aqueous [Al(OH)(H2O)4-OH2]²⁺, before any attack on the bond shown by the dash by ωB97M-V/SMD//B3LYP-D4 (remark: continuum solvation is poor at so high a charge) => Al-O Wiberg bond order (bond to the leaving group) 0.34, intrinsic atomic orbital charge on the central Al 1.54 e, intrinsic atomic orbital charge on the leaving O -0.69 e, HOMO energy -10.981 eV, LUMO energy (may be a diffuse state) 0.266 eV
third transition state in the aqueous cleavage of the Al-O bond of Al(OH)2(H2O)-OSi(OH)3 (a cluster model of a silicate of Al) by oxalic acid, 3 further explicit waters, etchant at 1 mol/L, a path on which the metal first binds the new group; at this point: H transfer by ωB97M-V/SMD//B3LYP-D4 => Al-O Wiberg bond order (bond to the leaving group) 0.40, intrinsic atomic orbital charge on the central Al 1.44 e, intrinsic atomic orbital charge on the leaving O -0.97 e
the transition state in the aqueous cleavage of the Al-O bond of Al(OH)F(H2O)-OAl(OH)2(H2O) (a cluster model of Al2O3) by OH⁻, 3 further explicit waters, etchant at 1 mol/L, hydrolysis; at this point: Al-O breaks by ωB97M-V/SMD//B3LYP-D4 => Al-O Wiberg bond order (bond to the leaving group) 0.12, intrinsic atomic orbital charge on the central Al 1.55 e, intrinsic atomic orbital charge on the leaving O -0.93 e
second intermediate in the aqueous cleavage of the Al-O bond of AlF2(H2O)-OAl(OH)2(H2O) (a cluster model of Al2O3) by H2O2 (keeping its O-O bond), 3 further explicit waters, etchant at 1 mol/L, a path on which the metal first binds the new group; at this point: with the bond whole and a new group other than water on the metal by ωB97M-V/SMD//B3LYP-D4 => Al-O Wiberg bond order (bond to the leaving group) 0.41, intrinsic atomic orbital charge on the central Al 1.56 e, intrinsic atomic orbital charge on the leaving O -0.89 e
the fourth transition state in the aqueous cleavage of the Al-O bond of Al(OH)2(H2O)-OSi(OH)3 (a cluster model of a silicate of Al) by two HF, 3 further explicit waters, etchant at 1 mol/L, its parts already together, a path on which the metal first binds the new group; at this point: Al-O breaks by ωB97M-V/SMD//B3LYP-D4 => Al-O Wiberg bond order (bond to the leaving group) 0.13, intrinsic atomic orbital charge on the central Al 1.53 e, intrinsic atomic orbital charge on the leaving O -0.88 e
second transition state in the aqueous cleavage of the Al-O bond of Al(OH)2(H2O)-OSi(OH)3 (a cluster model of a silicate of Al) by NH3, 3 further explicit waters, etchant at 1 mol/L, a path on which the metal first binds the new group; at this point: 2 H transfers by ωB97M-V/SMD//B3LYP-D4 => Al-O Wiberg bond order (bond to the leaving group) 0.38, intrinsic atomic orbital charge on the central Al 1.46 e, intrinsic atomic orbital charge on the leaving O -0.98 e